1. aluminum (No. 139): TPSS (remark: doubtful) near-Fermi-level density of states (DOS, window half-width ≈ 0.4 eV) 0.372 states/eV per atom
2. ThCr2Si2-type LaCo<sub>2</sub>P<sub>2</sub> (No. 139), nickel atom occupying a cobalt lattice site (NiCo), 25% Ni-doped: LDA (remark: doubtful: the smearing may have much effect on the result) total spin magnetic moment of the cell 0.009 μB, maximum spin magnetic moment on a single atom 0.003 μB
3. intermetallic Zr<sub>12</sub>PdIn<sub>3</sub> (No. 123): BLYP near-Fermi-level density of states (DOS, window half-width ≈ 0.4 eV) 1.078 states/eV per atom
4. Pb4SnSe2Te3 (Imm2), (010) surface, 12.6 Å film: HSE (remark: doubtful: the k-points may have missed a band edge, or a crossing of bands) calculated minimum direct band gap 1.397 eV
5. intermetallic WRuNi<sub>2</sub>(100) surface (No. 139), film 5.4 angstroms in thickness: r²SCAN near-Fermi-level density of states (DOS, window half-width ≈ 0.2 eV) 1.295 states/eV per atom
6. Rh2ZnB (Cmcm, orthorhombic), (1 1 0) slab, 13.9-Å-thick slab: r²SCAN work function Φ 4.2 eV
7. intermetallic La<sub>4</sub>Ag<sub>3</sub>Cu(110) surface (No. 123), film 7.8 angstroms in thickness: HSE work function Φ 2.9 eV
8. Ge3 Se1 Sn2 Te4(11-20) surface (No. 160), film 8.7 angstroms in thickness: r2SCAN+rVV10 electron affinity 4.0 eV